Computed values

Ca3LaIr (P4/mmm)
functional: r²SCAN, from the optical spectrum
conduction-electron plasma energy: 3.06 eV

ReIrB (P6_3mc)
functional: r²SCAN, with independent particles
k_film(193 nm): 2.17
refractive index n of the film at 193 nm: 1.64
layer thickness d (OD = 3, λ = 193 nm): 50 nm

Sc6Mg2Zn (I4/mmm)
functional: DFT-LDA
magnetic moment: 0.0 μ_B/atom

MgIn6As4Se4 (F-43m)
functional: TASK
calculated difference between the minimum direct gap and the fundamental gap with the TASK functional: 0.00 eV